* NiCoO3 (P-1): r2SCAN+U net spin moment 0.0 μB/atom
* B₂O₆PRb (I4₁/acd): r2SCAN meta-GGA net spin moment 0.0 μB/atom